First-principles data

| Compound | Space group | Case | Functional | Result |
|---|---|---|---|---|
| In3AlN3As | P3m1 | - | MS2 | N(E) within ~0.2 eV of E_F 0.153 states/eV per atom |
| monoclinic Ti3Si5Ge | C2, monoclinic | -2.25% axial strain in the [100] direction | PBEsol | V/N 14 Å³ per atom |
| triclinic Ca2CrAs3 (calcium chromium arsenide) | P-1, triclinic | - | LDA | V/N 21 Å³ per atom |
| cubic SnCrSrBaO6 | F-43m, cubic | biaxial ε_∥ = -3%, (001) plane | PBEsol | V/N 12 Å³ per atom |
| rhombohedral NaIn4I5 (sodium indium iodide) | R-3m, rhombohedral | - | LAK | calculated minimum direct band gap 1.849 eV |
| monoclinic intermetallic HfNb4 | C2/m, monoclinic | at the lattice parameters of TiNb4 | LDA | N(E) within ~0.2 eV of E_F 1.373 states/eV per atom |
| tetragonal ordered YAs0.5Sb0.5 | P4/mmm, tetragonal | - | PBEsol | ΔE_f -1.3 eV/atom |
| trigonal Cd2SnS3 (cadmium tin sulfide) | P-3m1, trigonal | - | MACE-MPA-0 (machine-learned potential) | ΔE_f -0.5 eV/atom |
| TaRh2B4 | Immm | - | PBEsol | compression modulus 321 GPa |
| hexagonal Pd2Ge3 (palladium germanide) | P6_3/mmc, hexagonal | - | HSE06 | N(E) within ~0.2 eV of E_F 0.281 states/eV per atom |
| cubic PtAsS | P2_13, cubic | - | BEEF-vdW | ΔE_f -0.4 eV/atom |
| VO2(R) | - | AFM ↑↓↑↓ | PBEsol | average nearest-neighbor distance ⟨d_NN⟩ 1.907 angstrom |